the (11-20) Ir3Ru4 surface (P6_3/m, hexagonal) was studied in DFT (r2SCAN), where its workfunction equals 4.86 eV.
orthorhombic vanadium(III) phosphate (Cmcm, orthorhombic) was studied in r2SCAN+U+rVV10, where its theoretical direct gap Eg^dir equals 1.51 eV.
NaNdO6Ti2 (Pmn2_1, orthorhombic) was studied in HSE06+D3, where its cell volume per atom equals 11.0 A^3/atom.
Mg3SeS2 (Cc) was studied in DD-r2SCANH with spin-orbit coupling, where its theoretical bandgap energy equals 5.16 eV.
Within RPBE, the (11-20) surface of HoMo6Se8 (R-3) (slab: large) is found to have an OH adsorption energy (RPBE) of -0.722 eV.
Sr2ZnWO6 (strontium zinc tungstate) (P2_1/c, monoclinic) was studied in DFT (r2SCAN), where its ε_static (point-charge screening) equals 28.1.
The (010) surface of Sc5Te2 (Cmcm) was studied in DFT (r2SCAN), where its non-dissociative NH3 adsorption energy with the r2SCAN functional equals -0.93 eV.
the (110) BiIn2Pr surface (P4/mmm, tetragonal) was studied in DFT (r2SCAN), where its workfunction equals 3.81 eV.
The Al_i defect in AgInS2 (AIS) (Pna2_1, orthorhombic) was studied in a hydrogen-like model (on r2SCAN's band mass) (remark: a hydrogen-like estimate), where its DD-RSH-CAM donor ionization energy equals 0.02 eV.
GdMnO4 (I4_1/amd, tetragonal) was studied in DFT (r2SCAN), where its cell volume per atom equals 13.5 A^3/atom.
Within r2SCAN+rVV10, the (101) Ag2MgSiTe4 surface (I-42m, tetragonal) is found to have a surface energy of 0.41 J/m².
O4SnTi (Pmn2_1, orthorhombic) was studied in DFT (r2SCAN), where its calculated density equals 5.67 g/cm³, its energy relative to competing phases equals 29 meV/atom and its atomisation energy per atom equals 5.76 eV/atom.
Within DFT (r2SCAN), interstitial N in MoZn7 (Fm-3m) is found to have a volume occupied by a single inserted N atom of 7.9 Å3 and a Δμ_tot of the cell upon incorporation of a single N atom of 0.24 μB.
The (012) surface of CuBSeS (I212121) was studied in DFT (r2SCAN), where its surface energy equals 0.40 J/m².
Within the study of doping limits (r2SCAN+rVV10, against HSE06's band edges), Hg2MgSe3 (Imm2, orthorhombic) is found to have an n-type doping limit (E_CBM − EF) of -0.49 eV and a p-type pinning level E_pin − E_VBM of 0.13 eV.
NiO6Si2Zn (Pbca, orthorhombic) was studied in r2SCAN+U, where its cell volume per atom equals 10.7 A^3/atom.
the (011) GeIr surface (Pnma, orthorhombic) was studied in DFT (r2SCAN), where its non-dissociative H2O adsorption energy with the r2SCAN functional equals -0.41 eV.
Within DFT (r2SCAN), SrMn3Al9 (C2/m) is found to have a formation energy E_f of the most favorable swap defect between two different elements of 0.15 eV.
C5Sc8 (R-3m, rhombohedral) was studied in r2SCAN+rVV10, where its calculated density equals 3.32 g/cm³, its atomisation energy per atom equals 6.16 eV/atom and its density of states at the Fermi level equals 0.085 per eV per atom.
Ga5Ti2 (P4/mbm, tetragonal) was studied in DFT (r2SCAN), where its E_form equals -0.41 eV/atom.
FeGe2LiO6 (C2/c, monoclinic) was studied in r2SCAN+U, where its modulus of rigidity (G) equals 52 GPa and its Young's modulus E equals 132 GPa.
CsSnTeSe2 (P-1) was studied in r2SCAN+rVV10, where its calculated density equals 4.99 g/cm³, its energy relative to competing phases equals 12 meV/atom and its atomisation energy per atom equals 3.19 eV/atom.
InBr (indium(I) bromide) (Cmcm, orthorhombic) was studied in r2SCAN+rVV10, where its magnetic moment per atom equals 0.00 μB per atom.
the (02-21) Ge64Pt surface (R-3m, rhombohedral) was studied in DFT (r2SCAN), where its workfunction equals 4.79 eV.